First-principles data

crystal & symmetry & case & method & remark & result \\
\hline
AgCs$_{2}$F$_{6}$In & Fm-3m, #225 & fixed Cs$_{2}$NaInF$_{6}$ cell & DFT-PBEsol & - & static dielectric constant 8.7 \\
As$_{2}$In$_{3}$P & Imm2, #44 & - & PBEsol+D3(BJ) & - & volume 26.9 Å³ per atom \\
Li$_{4}$MnO$_{6}$Ru & C2, #5 & - & DFT-r2SCAN & - & largest spin moment on one atom 3.470 μB \\
Li$_{3}$N & P6/mmm, #191 & (0001) biaxial strain, ε = +0.5% & DFT-r2SCAN & - & hole mass (harmonic mean over directions) 1.391 m_e; energy relative to the unstrained cell 0.009 meV/atom; mean in-plane stress, positive in tension 0.903 GPa \\
Ag$_{3}$Au$_{3}$Sn$_{2}$ & Pm, #6 & - & WC & doubtful: it includes the strain energy of another functional's geometry & formation energy -0.10 eV per atom \\
In3Ga2N5 & Cm & +1.5% uniaxial strain along [010] & HSE06@PBE & - & computed smallest direct gap 1.136 eV \\
cubic perovskite caesium cadmium fluoride & - & (001)-plane biaxial strain: -1% & PET-OMat-S (machine-learned potential) & - & volume 18.7 Å³ per atom \\
Mg$_{2}$O$_{3}$Zn & P-3m1, #164 & uniaxial [0001] strain of -1.6% & r2SCAN+D4 & - & mean electron effective mass 0.34 electron masses \\
Sn2GeSi2 & Imm2 & +1.2% uniaxial strain along [100] & PET-OMAD-S (machine-learned potential) & - & energy relative to the unstrained cell 0.757 meV/atom; uniaxial stress, positive in tension 0.776 GPa \\
Ba2PdO3 & Immm & - & MACE-MPA-0 (machine-learned potential) & - & formation energy -2.06 eV per atom \\
AlAs$_{2}$In$_{3}$P$_{2}$ & R3m, #160 & - & DFT-PBE & - & formation energy -0.29 eV per atom \\
LaTi2BiO6 & R32 & -0.8% biaxial strain in the (0001) plane & DFT-r2SCAN & - & lattice constant a 5.644 Å; lattice constant c 13.23 Å; density 7.364 g/cm³; mean distance to the nearest neighbour 2.087 Å; shortest distance from La to its first shell of neighbours 2.435 Å; longest distance from La to its first shell of neighbours 2.769 Å \\